| Formula | Symmetry | Case | Functional | Remark | Result |
|---|---|---|---|---|---|
| transition state of the gas-phase reaction Hf(CH3O)(MeCp)2(CH3) + cyclo[OSiH2OSiH2OSiH2] → Hf(OSiH2OSiH2OSiH2(cyclo[C(CH3)CHCHCHCH]))(CH3O)(MeCp)(CH3) | - | singlet path; second reactant: a molecular model of a siloxane ring of three Si; surface modeled: silica | ωB97X-D3(BJ) | - | magnitude of the imaginary vibrational frequency 133 cm^-1; length of the additional C-Si bond between the two reactants 2.54 Å; MBO(C–Si) for the additional bond between reactants 1 and 2 0.19; total Hirshfeld charge of the reactant 1 fragment 0.28 e |
| fluorinated m-HfO₂(1̄11) at a coverage of 18.3 F atoms nm⁻² | - | C atom (bonded to 3 H and C; C-C 1.50 Å) of intact adsorbed Si(OEt)4, surface coverage 0.76 nm⁻² | HSE06 ΔSCF on r2SCAN+rVV10 geometries | not checked against measurements; the surface is metastable, as it has a lower form; a bond of the surface opens | shift in C 1s core-electron binding energy from that of C bonded to 3 H and C in gas-phase Si(OEt)4 0.67 eV |
| 4H-SiC | P63mc | Cl on C's site next to Ti on Si's site, 4H polytype, charge -1, spin 1, on the quasi-cubic site of C and the quasi-cubic site of Si, about Cs symmetry, nucleus: Si with 4 C at 1.81 to 1.91 Å, 3.17 Å from the atom with the most spin, mean of 2 alike | hybrid DFT (HSE06) | - | Voronoi atomic spin population ρ 0.013 electrons; atomic s spin population ρ_s (PAW sphere) 0.002 electrons; local p-channel spin population (PAW-sphere projection) 0.002 electrons; N_d↑ − N_d↓ in the atom's PAW sphere 0.001 electrons |
| gas-phase reaction SiCl(CH₃)₃ + HBr → SiBrCl(CH₃)₂ + CH₄ | - | - | transition-state theory with Eckart tunneling on ωB97M-V//ωB97X-D3(BJ) | this method missed its lab check on rates | log10 k at 100 °C (high-pressure limit, k in cm³ molecule⁻¹ s⁻¹) -33.9; log10 k at 200 °C (high-pressure limit, k in cm³ molecule⁻¹ s⁻¹) -29.6; log10 k at 300 °C (high-pressure limit, k in cm³ molecule⁻¹ s⁻¹) -26.7; log10 k at 400 °C (high-pressure limit, k in cm³ molecule⁻¹ s⁻¹) -24.7 |
| orthorhombic Sb₂Se₃ | Pnma | O replacing Se, at the 4c position, 3 × Sb at ⟨d⟩ = 2.76 Å | r2SCAN+rVV10 | - | Bader charge on O for defect charge state q = 0 -1.24 e |
| Mn_2 on clean β-Si₃N₄(0001) | - | minimum-energy configuration found, non-reacted with the surface | r2SCAN+rVV10 | this method missed its lab check; the flat form may be barely stable, or a saddle; the surface is metastable, as it has a lower form | island binding energy per atom with respect to well-separated adatoms (> 0 if bound) -0.68 eV; E_(N−1) + E_1 − E_N (adsorbed clusters and isolated adatom) -1.37 eV; energy released per atom on forming the adsorbed cluster from free gas-phase atoms (positive if exothermic) 3.80 eV |
| Ti_W defect in freestanding single-layer 2H-WS₂ at −2% biaxial strain | - | - | rev-vdW-DF2 | such values missed their lab check | E(0/-) - E_VBM 0.63 eV; E_CBM - E(0/-) 1.24 eV; absolute (0/-1) transition level (vacuum level = 0) -5.21 eV; E(-/2-) - E_VBM 1.59 eV; E_CBM - E(-/2-) 0.28 eV; absolute (-1/-2) transition level (vacuum level = 0) -4.25 eV |
| Zn₂SiO₄ glass | - | reaction Si-O + H2 → Si-H + H-O of one molecule with one Si-O bond, at a 1.6 Å scissile bond chosen as representative, where the attacked silicon has 4 O ligands and the leaving oxygen binds 1 Si and 2 Zn at 96° and 149° to the bond | PBE0-D3(BJ) on r2SCAN+rVV10 geometries | the same calculation in r2SCAN+rVV10 missed its lab check on reaction energies; a learned potential made the glass; other bonds change too; the search is unsure in glasses with a metal; reducing the cations instead may be far more favourable; the attacked bond doesn't fully break | energy of the product minus that of the free molecule plus the empty glass 0.98 eV |